{"formula": "SrO3", "sg": "Aea2", "case": "+1.5% shear strain between [100] and [010]", "xc": "MACE-MPA-0 (machine-learned potential)", "remark": "doubtful: it relaxed to a cell whose proportions differ from the given one's by over 8%", "energy relative to the unstrained cell [meV/atom]": 0.294, "shear stress [GPa]": 0.423}
{"formula": "Cs2LiIrCl6", "sg": "Fm-3m", "xc": "HSE", "bulk modulus [GPa]": 22}